DFT results

At the r2SCAN+D3(BJ) level, neutral oxygen in an interstitial position (O_{i}) in As3Ga2In6N5 (P3m1, trigonal) (48 atoms per supercell, pure elements as reference) (remark: doubtful: it includes the strain energy of another functional's geometry) shows an E_f of -2.39 eV.